Computed values

- clean TiN(100) vs. a-SiO₂ with 4.1 OH/nm², initial uptake of MoOCl4 after the inhibitor bis(dimethylamino)dimethylsilane (100 Pa; a full layer wherever it stays), under 10 Pa of precursor: transition-state theory on rev-vdW-DF2//r2SCAN+rVV10 (no better than guessing on published processes) (remark: this method missed its lab check on sticking probabilities; first steps on ideal surfaces, not a film's selectivity; one patch of a glass that a learned potential made; the slab has a lower form; this approach missed its lab check on selectivity) log₁₀ of the uptake-rate ratio of TiN(100) to SiO₂ at 250 °C 10.2